First-principles data

[r2SCAN with semicore states] amorphous InGaZnO4, Ga atom (bonded to 5 O at 1.87 to 1.99 Å), melt-quench model no. 2, without defects (remark: such values missed their lab check; a learned potential made the glass): NQCC C_Q for Ga-71 = 11.4 MHz